First-principles data

Task: estimate the HSE06 result for Ga3Al4P7 (gallium aluminum phosphide) (space group R3m, No. 160) (R3m order with 14% unlike pairs) (remark: doubtful: it includes the strain energy of another functional's geometry).
Answer: ΔE relative to the R3m ordered structure (43% unlike pairs) -1.132 meV/atom